First-principles data

Formula; Case; Functional; Remark; Result
amorphous SiO2 with 4.1 OH per nm²; "reaction O-[C5H13O2Si]* + Hf(NMe2)4 → O-Hf(NMe2)3* + [C5H13O2Si]NMe2 (Hf(NMe2)4 = tetrakis(dimethylamido)hafnium) at a full inhibitor layer of trimethoxy(propyl)silane (bound by Si(nPr)(OMe)3 + H* → SiC5H13O2* + CH4O; 2.8 per nm²), less one molecule per cell,, 1.45 nm² cell"; optB88-vdW//r²SCAN+rVV10; "not checked against measurements; one patch of a glass that a learned potential made; the slab has a lower form"; "adsorbed-product state energy with respect to the isolated reactants -0.41 eV; ΔE, separated reactants → separated products -0.54 eV"
reaction Mo((CH3)3CN)2(N(CH3)2)2* → Mo((CH3)3CN)(N(CH3)2)2* + (CH3)3CN* on Mo(321); -; rev-vdW-DF2; this method puts whole depositions too far uphill; reaction energy with each species adsorbed separately -2.11 eV
AlH(CH3)I* → Al(CH3)I* + H* on the Al-terminated θ-CuAl2(001) surface; -; optB88-vdW//rev-vdW-DF2; this method puts whole depositions too far uphill; reaction energy with each species adsorbed separately 0.14 eV
elementary step *SiCl2OC(CH3)(CHC(CH3)(O)) → *acac + *SiCl2 over IrSi(011) (Si-terminated, cell with b < a < c); acac: acetylacetonate; RPBE//rev-vdW-DF2; not checked against measurements; reaction energy with each species adsorbed separately -0.03 eV
clean Ge(001)-(2×1); "reaction SnCl4(g) → SnCl3* + Cl* (dissociative adsorption; the two halves go to neighbouring atoms of two dimers in one row) at whichever two nearby dimer atoms give the lowest path (bare Ge and bare Ge), slab model with a 2.56 nm² lateral cell"; r²SCAN+rVV10; not checked against measurements; reaction energy ΔE, separated reactants → product -2.57 eV
aminated monoclinic HfO2 (001), bearing 3.8 bridging NH2 per nm² and 3.8 bridging OH per nm²; etch step *Hf + *OH + HCl(g) + H2O(g) → *Hf-Cl + H2O(g) + H2O(g) (HCl turning OH into H2O, with H2O as the proton's relay), periodic surface cell, 1.06 nm² in area; rev-vdW-DF2//r²SCAN+rVV10; "not checked against measurements; other bonds change too; the surface is metastable, as it has a lower form"; "E_rxn, isolated reactants to isolated products 0.74 eV; ΔE_rxn (separated reactants → adsorbed products, before desorption) -1.61 eV; total desorption energy of both gaseous products 2.35 eV"
the reaction CHNH* → HCN* + H* on Ru(10-15); -; RPBE//rev-vdW-DF2; not checked against measurements; reaction energy with each species adsorbed separately -0.37 eV
elementary step cyclo[C(CH2CH3)CH2CH2CH2CH]* → cyclo[C(CH2CH3)CH2CH2CHCH]* + H* on the Al/Ni-terminated NiAl(110) surface; -; RPBE//rev-vdW-DF2; not checked against measurements; reaction energy with each species adsorbed separately 0.79 eV
the reaction cyclo[CH(O)CH2CHCHCHCHCH2CH]* + O* → cyclo[C(O)CH2CHCHCHCHCH2CH]* + OH* on Cu(111); -; rev-vdW-DF2; not checked against measurements; reaction energy with each species adsorbed separately -0.90 eV
the reaction cyclo[C(CHCH3)CHCHCHCH]* → cyclo[C(CHCH2)CHCHCHCH]* + H* on Al/Co-terminated CoAl(110); -; r²SCAN+rVV10//rev-vdW-DF2; "not checked against measurements; the slab's lower magnetic state isn't used"; reaction energy with each species adsorbed separately -0.69 eV
bare TiN(100); reaction SiPh(OMe)3 → SiPh(OMe)2* + OMe* (SiPh(OMe)3 = trimethoxy(phenyl)silane), 1.16 nm² cell; r²SCAN+rVV10; not checked against measurements; adsorbed-product state energy with respect to the isolated reactants -1.95 eV
splitting of chemisorbed SiClF into adsorbed SiCl and a fluorine adatom on Si-terminated WSi2(112) with the tetragonal structure; -; r²SCAN+rVV10//rev-vdW-DF2; not checked against measurements; reaction energy with each species adsorbed separately -0.25 eV
surface decomposition of CH3CH(CH3)N* to CH3C(CH3)N* + H* on the Si termination of CoSi2(111); -; rev-vdW-DF2; not checked against measurements; reaction energy with each species adsorbed separately -0.53 eV
amorphous TiO2 with 4.1 OH per nm²; "reaction [C4H9S]* + Hf(NMe2)4 → NMe2* + [C4H9S]Hf(NMe2)3 (Hf(NMe2)4 = tetrakis(dimethylamido)hafnium) at a full inhibitor layer of butanethiol (bound by BuSH + OH* → C4H9S* + H2O; 2.7 per nm²), less one molecule per cell,, 1.46 nm² cell"; optB88-vdW//r²SCAN+rVV10; "not checked against measurements; one patch of a glass that a learned potential made"; ΔE, separated reactants → separated products 0.06 eV
amorphous SiN:H network in which H makes up 20% of the atoms (Si44N62H26 cell); reaction Si-H + HBr → Si-Br + H2 of one molecule with one Si-H bond, one 1.48 Å bond chosen for a low-energy saddle point, first shell of the attacked Si: H at 1.48 Å and N at 1.72, 1.73 and 1.75 Å, first shell of the leaving H: 1 Si; rev-vdW-DF2 on r²SCAN+rVV10 geometries; "the same calculation in r2SCAN+rVV10 missed its lab check on reaction energies; the glass is a bond-switching model"; reaction energy ΔE (from the isolated molecule and bare glass, byproduct released as gas, negative if favorable) -0.80 eV
decomposition of adsorbed IrCl(CO)₂ to adsorbed IrCl(CO) and adsorbed CO on Al/Ir-terminated IrAl(110); -; optB88-vdW//rev-vdW-DF2; this method puts whole depositions too far uphill; reaction energy with each species adsorbed separately -0.72 eV
splitting of CHCCC* into CHC* and C2* on the Al3Ta(110) surface with aluminum as the outermost layer; -; r²SCAN+rVV10//rev-vdW-DF2; not checked against measurements; reaction energy with each species adsorbed separately 0.61 eV
bond scission of adsorbed CF3C(O)CCOH that gives CF3C(O)CCO* and H* on iridium (211); -; optB88-vdW//rev-vdW-DF2; not checked against measurements; reaction energy with each species adsorbed separately -0.48 eV
reaction H2* → 2 H* on Si-terminated tetragonal MoSi2(112) precovered with 16.9 F per nm²; slab area 1.24 × 10⁻¹⁴ cm² per cell; RPBE//rev-vdW-DF2; "not checked against measurements; the surface itself rearranges; may include a further rebuilding of the surface"; reaction energy with each species adsorbed separately 0.07 eV
the reaction CH3NH2* → CH3NH* + H* on Al-terminated RuAl(100); -; rev-vdW-DF2; "not checked against measurements; the program warned about an electronic state"; reaction energy with each species adsorbed separately -0.27 eV
the reaction CH3C(CH)N* → CH3CN* + CH* on W(110); -; rev-vdW-DF2; not checked against measurements; reaction energy with each species adsorbed separately -0.93 eV
the reaction SiF3* → SiF2* + F* on Si-terminated NiSi2(111); -; rev-vdW-DF2; not checked against measurements; reaction energy with each species adsorbed separately 0.36 eV
reaction CH2CHCHCH2O* + O* → CH2CHCHCHO* + OH* on the Rh(211) surface; -; RPBE//rev-vdW-DF2; not checked against measurements; reaction energy with each species adsorbed separately -0.96 eV
elementary step CH3N(CH2)CH2CH2N(CH3)CH3* → CH3N(CH2)CH2CHN(CH3)CH3* + H* at the Co/Si-terminated (100) surface of CoSi; -; r²SCAN+rVV10//rev-vdW-DF2; "not checked against measurements; the slab's lower magnetic state isn't used"; reaction energy with each species adsorbed separately 0.10 eV
α-AlF3(01-12) plus one AlF3 unit; "ligand transfer F* + SiCl4 → Cl* + SiFCl3, which hands Cl to the added Al atom (originally bonded to 5 F; already with 2 Cl in place of as many F), periodic surface cell, 1.92 nm² in area"; r²SCAN+rVV10; "not checked against measurements; other bonds change too"; ΔE_rxn (separated reactants → adsorbed products, before desorption) -0.74 eV
reaction of Al(C2H5)* with H* forming Al* and C2H6* on Al/Sc-terminated Al3Sc(111); -; optB88-vdW//rev-vdW-DF2; this method puts whole depositions too far uphill; reaction energy with each species adsorbed separately 0.13 eV
model native oxide of Cu: Cu2O(100), bridging OH coverage 5.6 per nm²; reaction butanal → C4H7O* + H* (as an enolate), 1.43 nm² of surface per supercell; r²SCAN+rVV10; not checked against measurements; reaction energy from the separated reactants to the adsorbed products, with the surface annealed -0.48 eV
chlorine loss from adsorbed SiH3Cl (SiH3Cl* → SiH3* + Cl*) on the Si/Ti-terminated C54-TiSi2(131) slab with bulk axes a < b < c; -; RPBE//rev-vdW-DF2; not checked against measurements; reaction energy with each species adsorbed separately -1.19 eV
p(2×2) asymmetric-dimer structure of clean Si(100); reaction SiH3Cl → SiH3* + Cl*, 1.18 nm² of surface per supercell; rev-vdW-DF2//r²SCAN+rVV10; not checked against measurements; adsorbed-product state energy with respect to the isolated reactants -2.15 eV
phosphosilicate glass with one P to eight Si (modelled as Si32P4O74); reaction P-O + H2O → P-OH + H-O of one molecule with one P-O bond, at one 1.56 Å bond picked for a low transition state, with the attacked P bonded to 4 O, and the leaving O to 1 P and 1 Si at an angle of 153° to the bond; rev-vdW-DF2 on r²SCAN+rVV10 geometries; "the same calculation in r2SCAN+rVV10 missed its lab check on reaction energies; the glass is a bond-switching model"; reaction energy relative to the gas-phase molecule and the pristine glass (negative = exothermic) -0.04 eV
the reaction Ta(NH)Br4* → TaBr4* + NH* on N-terminated ε-TaN(10-11); -; optB88-vdW//rev-vdW-DF2; this method puts whole depositions too far uphill; reaction energy with each species adsorbed separately -0.52 eV
surface decomposition of MoBr3* to MoBr2* + Br* on the Si termination of Mo3Si(110); -; RPBE//rev-vdW-DF2; this method puts whole depositions too far uphill; reaction energy with each species adsorbed separately -0.09 eV